Calculated properties

K₂CaSiO₄ in Pca2₁ by r2SCAN -> ΔEf -2.69 eV/atom
Mn₂Fe₇Si₃ in P3m1 by r2SCAN -> ΔEf -0.20 eV/atom